Computed values

According to r2SCAN+U, a random mixed crystal of Ni0.25Mg1.75V2O7 (P21/c) has a volume of 11.7 Å³ per atom. According to r2SCAN+rVV10, a random mixed crystal of ZnTe0.111S0.889 (F-43m) has a volume of 20.2 Å³ per atom. According to r2SCAN meta-GGA, a random mixed crystal of Cr0.25Ti0.75N (Fm-3m) has a volume of 9.3 Å³ per atom. According to r2SCAN meta-GGA, iron vanadium selenide (Fe2VSe4) (C2/m) has a volume of 20.5 Å³ per atom. According to r2SCAN meta-GGA, a random mixed crystal of Ba0.25Ca0.75MoO4 (I41/a) has a volume of 13.9 Å³ per atom. According to r2SCAN meta-GGA, a random alloy of Hf0.233Zr0.767N (Fm-3m) has a volume of 11.9 Å³ per atom. At the r2SCAN meta-GGA level, a random mixed crystal of Sc0.25V0.75Ni2Sn (Fm-3m) shows a volume of 14.0 Å³ per atom. According to r2SCAN+rVV10, barium copper silicide (BaCuSi) (P4/nmm) has a volume of 27.8 Å³ per atom. At the r2SCAN meta-GGA level, a random mixed crystal of AlAs0.969N0.031 (F-43m) shows a volume of 22.4 Å³ per atom. According to r2SCAN+rVV10, AgSnTeSe (R-3m) has a volume of 26.8 Å³ per atom. At the r2SCAN meta-GGA level, strontium titanium oxide (Sr2Ti2O5) (P4/mmm) shows a volume of 13.0 Å³ per atom. According to r2SCAN+rVV10, 3R-molybdenum sulfoselenide (R3m) has a volume of 19.2 Å³ per atom. At the r2SCAN+U level, a random mixed crystal of LaV0.375Y0.625O3 (Pnma) shows a volume of 14.1 Å³ per atom. At the r2SCAN meta-GGA level, a random mixed crystal of CaAu0.25Cu0.75In2 (Cmcm) shows a volume of 22.5 Å³ per atom. According to r2SCAN meta-GGA, CaV4O10 (Pmm2) has a volume of 12.8 Å³ per atom. According to r2SCAN meta-GGA, a random mixed crystal of BaZr0.5Si0.5(PO4)2 (C2/m) has a volume of 13.8 Å³ per atom.